DFT results

CaTi2O4 (Cmcm, No. 63), biaxial ε_∥ = +1%, (001) plane; r2SCAN; maximum first-shell bond length around titanium 2.138 angstrom; ε_zz (z normal to the (001) plane) -0.783 %
TiSn2Pt2Se10 (C2/m), at 3 GPa; r²SCAN+D3(BJ); maximum first-shell bond length around titanium 2.569 angstrom; ΔV/V -7.593 %
B19 TiPd (Pmma, No. 51), uniaxial [001] strain of -1%; r2SCAN; maximum first-shell bond length around titanium 3.024 angstrom; mean ε_trans 0.323 %
TiWO5 (Amm2, No. 38), biaxial ε_∥ = -2%, (010) plane; r2SCAN; maximum first-shell bond length around titanium 1.998 angstrom; ε_zz (z normal to the (010) plane) 1.089 %
TiAl2 (Pmmn, No. 59), biaxial ε_∥ = +1.5%, (001) plane; r2SCAN; maximum first-shell bond length around titanium 3.130 angstrom; ε_zz (z normal to the (001) plane) -0.774 %
γ-Ti3O5, uniaxial [100] strain of -1.2%; r2SCAN; maximum first-shell bond length around titanium 2.156 angstrom; mean ε_trans 0.393 %
Ti4CoNi3Si4 (Pm, No. 6), uniaxial [010] strain of -4.5%; r2SCAN; maximum first-shell bond length around titanium 2.963 angstrom; mean ε_trans 1.594 %
TiW2NiSi4 (Pm), -1.2% uniaxial strain along [010]; r2SCAN; maximum first-shell bond length around titanium 2.691 angstrom
TiPtSi2 (Pmmm), -2% uniaxial strain along [010]; r2SCAN; maximum first-shell bond length around titanium 2.842 angstrom; mean ε_trans 1.091 %
Ti4PtS10 (C2/m), +1% biaxial strain in the (001) plane; r²SCAN+rVV10; maximum first-shell bond length around titanium 2.442 angstrom; ε_zz (z normal to the (001) plane) -0.680 %
TiGa2 (Cmmm, No. 65); r2SCAN; maximum first-shell bond length around titanium 3.061 angstrom
TiCo6Al6 (Immm), -2% biaxial strain in the (001) plane; PBEsol; maximum first-shell bond length around titanium 3.121 angstrom; ε_zz (z normal to the (001) plane) 1.642 %
Ti3Co7 (C2/m, No. 12), external pressure of 2.5 GPa; r2SCAN; maximum first-shell bond length around titanium 2.820 angstrom; ΔV/V -1.088 %
ZrTiTa2N4 (Pmm2), -1% biaxial strain in the (001) plane; r2SCAN; maximum first-shell bond length around titanium 2.249 angstrom; ε_zz (z normal to the (001) plane) 0.597 %
TiMoAs2 (Pmc2_1, No. 26), uniaxial [001] strain of -2%; r2SCAN; maximum first-shell bond length around titanium 2.959 angstrom; mean ε_trans 0.627 %
TiMoGe (Pnma, No. 62), external pressure of 2.5 GPa; r2SCAN; maximum first-shell bond length around titanium 3.039 angstrom; ΔV/V -1.320 %
Ti12CO3N2 (Cmm2), at 5 GPa; r2SCAN; maximum first-shell bond length around titanium 2.093 angstrom; ΔV/V -2.325 %
TiSnS2Se2 (C2/m, No. 12), biaxial ε_∥ = -0.8%, (100) plane; r²SCAN+rVV10; maximum first-shell bond length around titanium 2.567 angstrom; ε_zz (z normal to the (100) plane) 1.130 %
Ti2Pd2GaSb (Ama2, No. 40), external pressure of 5 GPa; r2SCAN; maximum first-shell bond length around titanium 3.069 angstrom; ΔV/V -3.370 %
CrTi2HfN4 (Cmmm), +1% uniaxial strain along [010]; PBEsol; maximum first-shell bond length around titanium 2.142 angstrom; mean ε_trans -0.161 %
ordered Hf0.75Ti0.25O2 (Pmmm, No. 47); r2SCAN; maximum first-shell bond length around titanium 2.136 angstrom
ordered Zr0.5Ti0.5Si (Pmm2, No. 25); r2SCAN; maximum first-shell bond length around titanium 3.578 angstrom
TiZr2C2 (Immm), +1% biaxial strain in the (001) plane; r2SCAN; maximum first-shell bond length around titanium 2.225 angstrom; ε_zz (z normal to the (001) plane) -0.401 %
TiMnTe4 (C2/m), at 2 GPa; r²SCAN+rVV10; maximum first-shell bond length around titanium 2.743 angstrom; ΔV/V -5.257 %